DFT results

With Meep, on r²SCAN with the gap of HSE06, we obtain for NiO4Ta (I41md, No. 109) a polarization extinction ratio (PER) of the wire grid at 193 nm of 34.6 dB and a transmittance of the wire-grid polariser at a wavelength of 193 nm of 26 %.
Calculations on Ir4La8Pd (I4/mcm, No. 140) with Meep, on r²SCAN yield a polarization extinction ratio (PER) of the wire grid at 193 nm of 10.3 dB and a transmittance of the wire-grid polariser at a wavelength of 193 nm of 26 %.
With Meep, on r²SCAN, we obtain for Fe3HNi (Pm-3m, No. 221) a polarization extinction ratio (PER) of the wire grid at 193 nm of 10.9 dB and a transmittance of the wire-grid polariser at a wavelength of 193 nm of 23 %.
Calculations on GdInMg (P-62m, No. 189) with Meep, on r²SCAN yield a polarization extinction ratio (PER) of the wire grid at 193 nm of 10.0 dB and a transmittance of the wire-grid polariser at a wavelength of 193 nm of 26 %.
With Meep, on r²SCAN, we obtain for full-Heusler Fe2SiV (gap: HSE06, wavelength: 193, period: 100, width: 30, height: 150) a polarization extinction ratio (PER) of the wire grid at 193 nm of 22.3 dB and a transmittance of the wire-grid polariser at a wavelength of 193 nm of 29 %.
With Meep, on r²SCAN, we obtain for As3LaRh6Si (P-6m2, No. 187) a polarization extinction ratio (PER) of the wire grid at 193 nm of 24.1 dB and a transmittance of the wire-grid polariser at a wavelength of 193 nm of 28 %.
Calculations on maslovite (BiPtTe) with Meep, on r²SCAN+rVV10 yield a polarization extinction ratio (PER) of the wire grid at 193 nm of 16.0 dB and a transmittance of the wire-grid polariser at a wavelength of 193 nm of 28 %.
With Meep, on r²SCAN, we obtain for CaNi4O6 (Cmcm) a polarization extinction ratio (PER) of the wire grid at 193 nm of 13.4 dB and a transmittance of the wire-grid polariser at a wavelength of 193 nm of 35 %.
With Meep, on r²SCAN+D4, we obtain for Sc2C (P-3m1) a polarization extinction ratio (PER) of the wire grid at 193 nm of 24.1 dB and a transmittance of the wire-grid polariser at a wavelength of 193 nm of 28 %.
Calculations on ThNiAg (P-62m) with Meep, on r²SCAN yield a polarization extinction ratio (PER) of the wire grid at 193 nm of 14.0 dB and a transmittance of the wire-grid polariser at a wavelength of 193 nm of 26 %.
Calculations on orthorhombic perovskite CaO3Ti with Meep, on r²SCAN with the gap of HSE06 yield a polarization extinction ratio (PER) of the wire grid at 193 nm of 22.9 dB and a transmittance of the wire-grid polariser at a wavelength of 193 nm of 27 %.
Calculations on Cr2O11Sb2 (R-3m, No. 166) with Meep, on r²SCAN+U with the gap of HSE06 yield a polarization extinction ratio (PER) of the wire grid at 193 nm of 27.5 dB and a transmittance of the wire-grid polariser at a wavelength of 193 nm of 30 %.